First-principles data

1. h-BN (P63/mmc), C on N's site, at the measured lattice, charge +1, atom: N with 3 B at 1.43 to 1.46 Å, 2.5 Å from the defect: r2SCAN ΔSCF (remark: such values missed their lab check) initial-state part of the N 1s shift (relative to the perfect crystal) 0.96 eV
2. substitutional Al on the Ga site near the interface of Al₂O₃ on GaN(0001), 0.8 Å inside GaN from its Ga-polar (0001) interface with Al₂O₃ (interface 1), bonded to 3 N and 1 O: DFT-HSE06 (remark: one site in one model; shallow levels aren't counted) stable charge across the gap of GaN 0.00 e
3. van der Waals heterobilayer of MgCl₂ on HfS₂, antiparallel, with an interlayer shift halfway between AbC AcB and AbC BaC stacking, registry given bottom first, anions in caps, strained to a shared lattice constant a: optB86b-vdW (remark: not checked against measurements) energy relative to AbC AcB stacking 14.10 meV per unit cell, interlayer spacing between the facing atomic planes 3.177 Å, electrostatic potential step (vacuum above minus below) 89.2 mV
4. amorphous In-Ga-Zn oxide (In:Ga:Zn = 3:1:1), In atom (with a share of the trapped electrons; neighbours O at 2.12, 2.16, 2.31 and 2.39 Å; nearest metal Zn at 3.13 Å; 1.86 Å from the defect) at an O vacancy (charge 0; the missing O was bonded to 4 In; nearest metals In at 1.9 Å, In at 2.3 Å, In at 2.6 Å, In at 2.6 Å and In at 2.8 Å): DFT-r2SCAN (remark: not checked against measurements; a learned potential made the glass; it may ionize in a larger cell; with the core hole its sign may differ) initial-state In 1s binding-energy shift (relative to its element's mean in the defect-free film) 0.23 eV, initial-state In 1s binding-energy shift (relative to the same atom without the defect) 0.16 eV